First-principles data

At the r2SCAN meta-GGA level, monoclinic In₃Na₂Br₄Cl in C2/m, monoclinic (remark: doubtful) shows a harmonic mean of the directional hole effective masses of 0.964 m0.
According to r2SCAN meta-GGA, cubic SnSr₆SiNF in F-43m, cubic (remark: doubtful: the gap is so narrow that the bands may be inverted) has a harmonic mean of the directional hole effective masses of 0.068 m0.
At the mBJ level, orthorhombic MgGeAs₂ in Pna2₁, orthorhombic shows a harmonic mean of the directional hole effective masses of 0.323 m0.
According to r2SCAN+D3(BJ), monoclinic Mg₄AsPN₆ in Cm, monoclinic has a harmonic mean of the directional hole effective masses of 1.318 m0 and a highest zone-center phonon frequency of the computed cell of 981.7 cm⁻¹.
At the HSE03 level, rhombohedral TlZnAs₃O₆ in R3, rhombohedral (remark: doubtful) shows a harmonic mean of the directional hole effective masses of 1.206 m0.
According to GGA-PBEsol, orthorhombic Pb₂MgSSe₂ in Cmc2₁, orthorhombic has a harmonic mean of the directional hole effective masses of 0.202 m0, an arithmetic mean of the Voigt and Reuss shear moduli of 20.94 GPa, a VRH Young's modulus of 53.96 GPa, a Poisson's ratio (Voigt–Reuss–Hill average) of 0.289 and a longitudinal acoustic velocity (polycrystalline average) of 3.269 km s⁻¹.
At the GGA-PBEsol level, monoclinic Li₂SiS₃ in Cc, monoclinic (remark: doubtful) shows a harmonic mean of the directional hole effective masses of 1.965 m0.
According to WC, orthorhombic ordered CsAuZn₀.₅Hg₀.₅Te₂ in C222, orthorhombic has a harmonic mean of the directional hole effective masses of 0.573 m0.
According to r2SCAN meta-GGA, monoclinic Ra₂Rb₂S₃ in C2/m, monoclinic (remark: doubtful) has a harmonic mean of the directional hole effective masses of 1.182 m0.
At the TASK level, cubic AgSc₅S₈ in F-43m, cubic shows a harmonic mean of the directional hole effective masses of 0.922 m0.
At the PBEsol+D3 level, cubic HgMgNaSb in F-43m, cubic (remark: doubtful: the gap is so narrow that the bands may be inverted) shows a harmonic mean of the directional hole effective masses of 0.102 m0.
According to optB86b-vdW, monoclinic Zn₃STeSe in Cc, monoclinic has a harmonic mean of the directional hole effective masses of 0.262 m0.